DFT results

crystal, system, functional, maximum Br-In-N angle [°]
gaseous InBr3(NHMe2)⁻, "doublet, anion of: tribromo(dimethylamine)indium", ωB97X-D3(BJ), 87